Simulation summary

According to r2SCAN+rVV10, AlPSe3S [P1, no. 1] (T/K = 600) has an a-axis lattice thermal conductivity of a single 100 nm grain of 1.5 W m-1 K-1, a κ_L ∥ b (within one 100 nm grain) of 1.5 W m-1 K-1 and a phonon thermal conductivity in the c direction inside one 100 nm grain of 1.7 W m-1 K-1.